Calculated properties

Task: estimate the r2SCAN+rVV10 result for Au_5 adsorbed on pristine rutile TiO2(110) (energetically preferred 3D or upright adsorption geometry) (remark: depends on the slab's thickness).
Answer: shortest Au-Au distance within the cluster 2.56 Å, shortest distance to a surface O atom 2.06 Å, net Bader charge on the cluster 0.57 e, net Hirshfeld spin moment on the cluster 0.0 μB and adhesion energy against the free cluster frozen in this shape (positive if bound) 3.63 eV